First-principles data

Crystal & Space group & System & Theory & Remark & Substitution energy [eV] \\
\hline
Pd₉NiIn₂ & No. 123 & silver-for-palladium substitution (site 3 of 4), 1 in 18 & MACE-MPA-0 (machine-learned potential) & - & 0.29 \\
ordered In₀.₅Ga₀.₅S₀.₇₅Te₀.₂₅ & No. 6 & lead-for-indium substitution (6-fold site), 1 in 8 & DFT-PBEsol & doubtful: it relaxed to a cell whose proportions differ from the given one's by over 8% & 0.84 \\
SnZnS₂ & - & indium-for-zinc substitution in a sheet, 1 in 8 & DFT-r2SCAN & - & 1.02 \\
hexagonal MnCoGe & No. 194 & bismuth-for-manganese substitution, 1 in 12 & SevenNet-l3i5 (machine-learned potential) & - & 3.08 \\
PbSe₂ & No. 140 & erbium-for-lead substitution, 1 in 8 & DFT-PBEsol & - & -3.21 \\
Pb₂SnSe₂Te & No. 156 & copper-for-tin substitution, 1 in 4 & DFT-r2SCAN & doubtful & 1.06 \\
Ga₆PSb₅ & No. 25 & cadmium-for-gallium substitution (site 3 of 4), 1 in 24 & PET-OMat-S (machine-learned potential) & - & 0.56 \\
ZrTi2MoN2 & P2/m & B substituting for N (next to 4 Ti and 2 Zr), 1 in 8 & DFT-HSE06 & - & 3.45 \\
ScZrTi₂P₂ & No. 107 & chlorine-for-phosphorus substitution (next to 4 Sc, 4 Ti and 1 Zr), 1 in 10 & MACE-MPA-0 (machine-learned potential) & - & 2.28 \\
Pd₂Si & No. 225 & arsenic-for-silicon substitution, 1 in 8 & r2SCAN+SOC & - & 0.98 \\
GeBi2Te4 & R-3m & Ti substituting for Bi, 1 in 8 & DFT (LDA) & doubtful: it includes the strain energy of another functional's geometry & -0.38 \\
YSc₄AlN₆ & No. 47 & indium-for-scandium substitution (site 1 of 2), 1 in 8 & DFT-r2SCAN & - & 4.49 \\
Ru2NiCuAl4 & Cm & Co substituting for Ni, 1 in 4 & DFT-HSE06 & doubtful: it includes the strain energy of another functional's geometry & 0.70 \\
Ta₂Se & No. 129 & iron-for-tantalum substitution (14-fold site), 1 in 16 & DFT-PBEsol & doubtful: it includes the strain energy of another functional's geometry & 1.08 \\
Cu2ZnSnS4 & I-4 & Zr substituting for Cu (site 1 of 2), 1 in 8 & r2SCAN-L & doubtful: it includes the strain energy of another functional's geometry & -0.17 \\
Rb2AgBiCl6 & I4/m & O substituting for Cl (4-fold site), 1 in 18 & DFT-PBEsol & - & 1.28 \\